Simulation summary

According to Boltzmann equation in r2SCAN, with Hg's mass set to 112.4, MgHg₂CdTe₄ (I-42m, No. 121) (temperature: 300, mass of: Hg, mass: 112.4) has an orientation-averaged phonon thermal conductivity at 300 K from the Boltzmann transport equation using r²SCAN and a modified mass for one element of 1.08 W/mK, a lattice thermal conductivity along the most conductive direction at 300 K (BTE, r2SCAN, atomic mass of one element changed) of 1.12 W/mK, a lowest directional κL at 300 K (r2SCAN, phonon BTE, mass of one element altered) of 0.99 W/mK, a ratio of κph along the most conductive direction to that along the least conductive at 300 K with one element assigned a different mass (Boltzmann transport, r²SCAN meta-GGA) of 1.13, a mean phonon thermal conductivity of the isotopically pure crystal at 300 K from the Boltzmann transport equation in r2SCAN, with the mass of one element altered of 1.08 W/mK and a r²SCAN BTE mode-averaged phonon linewidth normalized by frequency at 300 K with mass substitution on one element of 4.49 %. According to Boltzmann equation in r2SCAN+rVV10, with Sb's mass set to 74.9, InAl₇Sb₈ (F-43m, No. 216) (temperature: 300, mass of: Sb, mass: 74.9) has an orientation-averaged phonon thermal conductivity at 300 K from the Boltzmann transport equation using r²SCAN and a modified mass for one element of 27.78 W/mK, a lattice thermal conductivity along the most conductive direction at 300 K (BTE, r2SCAN, atomic mass of one element changed) of 27.78 W/mK, a lowest directional κL at 300 K (r2SCAN, phonon BTE, mass of one element altered) of 27.78 W/mK, a ratio of κph along the most conductive direction to that along the least conductive at 300 K with one element assigned a different mass (Boltzmann transport, r²SCAN meta-GGA) of 1.00, a mean phonon thermal conductivity of the isotopically pure crystal at 300 K from the Boltzmann transport equation in r2SCAN, with the mass of one element altered of 28.17 W/mK and a r²SCAN BTE mode-averaged phonon linewidth normalized by frequency at 300 K with mass substitution on one element of 0.33 %.